Computed values

With r²SCAN, we obtain for Y6NiIn2 intermetallic (P-62m) an In 5p electron count per atom (filled states) of 2.6 and a barycentre of the filled part of the In 5p band referenced to the Fermi energy of -1.52 eV.
With r²SCAN, we obtain for Th2CoNi intermetallic (P21/m) a Th 6d electron count per atom (filled states) of 3.0, a barycentre of the filled part of the Th 6d band referenced to the Fermi energy of -2.36 eV, a Th 5f electron count per atom (filled states) of 0.6, a barycentre of the filled part of the Th 5f band referenced to the Fermi energy of -1.67 eV, a Co 3d electron count per atom (filled states) of 7.9 and a barycentre of the filled part of the Co 3d band referenced to the Fermi energy of -1.76 eV.
Calculations on CuPdTe2 (C2/m) with r²SCAN yield a Te 5p electron count per atom (filled states) of 4.3 and a barycentre of the filled part of the Te 5p band referenced to the Fermi energy of -3.37 eV.
Calculations on C34H32CoN6O6 (P-1) with r2SCAN+rVV10 yield a N 2p electron count per atom (filled states) of 3.1, a VBM-referenced center of mass of the occupied N 2p partial DOS of -5.11 eV, a H 1s electron count per atom (filled states) of 0.6, a VBM-referenced center of mass of the occupied H 1s partial DOS of -7.01 eV, a Co 3d electron count per atom (filled states) of 7.2 and a VBM-referenced center of mass of the occupied Co 3d partial DOS of -1.78 eV.
With r²SCAN, we obtain for LaIrSi (lanthanum iridium silicide) (P21/c) a La 5d electron count per atom (filled states) of 2.0, a barycentre of the filled part of the La 5d band referenced to the Fermi energy of -2.73 eV, a La 4f electron count per atom (filled states) of 0.2, a barycentre of the filled part of the La 4f band referenced to the Fermi energy of -2.00 eV, an Ir 5d electron count per atom (filled states) of 8.1 and a barycentre of the filled part of the Ir 5d band referenced to the Fermi energy of -3.13 eV.
With r²SCAN, we obtain for Sc5NiRu4 intermetallic (P4/mmm) a Sc 3d electron count per atom (filled states) of 1.8, a barycentre of the filled part of the Sc 3d band referenced to the Fermi energy of -1.86 eV, a Ni 3d electron count per atom (filled states) of 8.9, a barycentre of the filled part of the Ni 3d band referenced to the Fermi energy of -1.76 eV, a Ru 4d electron count per atom (filled states) of 7.6 and a barycentre of the filled part of the Ru 4d band referenced to the Fermi energy of -1.72 eV.
With r²SCAN, we obtain for Hf2Zr2Ni2In5 intermetallic (P2/m) a Hf 5d electron count per atom (filled states) of 3.1, a barycentre of the filled part of the Hf 5d band referenced to the Fermi energy of -2.58 eV, a Zr 4d electron count per atom (filled states) of 3.2, a barycentre of the filled part of the Zr 4d band referenced to the Fermi energy of -2.07 eV, a Ni 3d electron count per atom (filled states) of 8.8 and a barycentre of the filled part of the Ni 3d band referenced to the Fermi energy of -2.66 eV.
With r²SCAN, we obtain for Sc3Ir3Ge2B (P-62m) a Sc 3d electron count per atom (filled states) of 1.9, a barycentre of the filled part of the Sc 3d band referenced to the Fermi energy of -2.77 eV, an Ir 5d electron count per atom (filled states) of 7.9, a barycentre of the filled part of the Ir 5d band referenced to the Fermi energy of -3.43 eV, a Ge 4s electron count per atom (filled states) of 1.4 and a barycentre of the filled part of the Ge 4s band referenced to the Fermi energy of -9.51 eV.
Calculations on MgCd2ZnSe4 (magnesium cadmium zinc selenide) (I-4) with r2SCAN+rVV10 yield a Cd 4d electron count per atom (filled states) of 10, a VBM-referenced center of mass of the occupied Cd 4d partial DOS of -7.71 eV, a Zn 3d electron count per atom (filled states) of 10, a VBM-referenced center of mass of the occupied Zn 3d partial DOS of -6.08 eV, a Se 4p electron count per atom (filled states) of 5.2 and a VBM-referenced center of mass of the occupied Se 4p partial DOS of -1.93 eV.
With r²SCAN, we obtain for NiPdZnGa (P4mm) a Ni 3d electron count per atom (filled states) of 9.0, a barycentre of the filled part of the Ni 3d band referenced to the Fermi energy of -1.99 eV, a Pd 4d electron count per atom (filled states) of 9.4, a barycentre of the filled part of the Pd 4d band referenced to the Fermi energy of -3.61 eV, a Zn 3d electron count per atom (filled states) of 10 and a barycentre of the filled part of the Zn 3d band referenced to the Fermi energy of -7.54 eV.
With r²SCAN, we obtain for CuP4N7 (Pmn21) a Cu 3d electron count per atom (filled states) of 9.7, a VBM-referenced center of mass of the occupied Cu 3d partial DOS of -0.75 eV, a P 3p electron count per atom (filled states) of 1.4, a VBM-referenced center of mass of the occupied P 3p partial DOS of -8.26 eV, a N 2p electron count per atom (filled states) of 4.2 and a VBM-referenced center of mass of the occupied N 2p partial DOS of -5.22 eV.
Calculations on TlMo3Se3 (P63/m) with r²SCAN yield a Tl 6s electron count per atom (filled states) of 1.9, a barycentre of the filled part of the Tl 6s band referenced to the Fermi energy of -5.93 eV, a Tl 6p electron count per atom (filled states) of 0.9, a Mo 4d electron count per atom (filled states) of 5.1, a barycentre of the filled part of the Mo 4d band referenced to the Fermi energy of -3.18 eV and a Se 4p electron count per atom (filled states) of 4.5.
Calculations on Ca3Ag3SiP2 (P-62m) with r²SCAN yield an Ag 4d electron count per atom (filled states) of 9.8, a barycentre of the filled part of the Ag 4d band referenced to the Fermi energy of -4.86 eV, a Si 3p electron count per atom (filled states) of 3.8, a barycentre of the filled part of the Si 3p band referenced to the Fermi energy of -2.23 eV, a P 3p electron count per atom (filled states) of 4.7 and a barycentre of the filled part of the P 3p band referenced to the Fermi energy of -2.25 eV.
Calculations on SrSnVO5 (C2/c) with r2SCAN+U yield a Sn 5s electron count per atom (filled states) of 0.6, a VBM-referenced center of mass of the occupied Sn 5s partial DOS of -8.35 eV, a Sn 5p electron count per atom (filled states) of 0.9, a VBM-referenced center of mass of the occupied Sn 5p partial DOS of -5.88 eV, a V 3d electron count per atom (filled states) of 3.0 and a VBM-referenced center of mass of the occupied V 3d partial DOS of -4.09 eV.
Calculations on VSn2 (P6222) with r²SCAN yield a V 3d electron count per atom (filled states) of 4.0, a barycentre of the filled part of the V 3d band referenced to the Fermi energy of -1.51 eV, a Sn 5s electron count per atom (filled states) of 1.5, a barycentre of the filled part of the Sn 5s band referenced to the Fermi energy of -7.54 eV, a Sn 5p electron count per atom (filled states) of 2.7 and a barycentre of the filled part of the Sn 5p band referenced to the Fermi energy of -3.86 eV.
Calculations on Ca2LaSn intermetallic (P4/mmm) with r²SCAN yield a Sn 5p electron count per atom (filled states) of 3.7 and a barycentre of the filled part of the Sn 5p band referenced to the Fermi energy of -1.91 eV.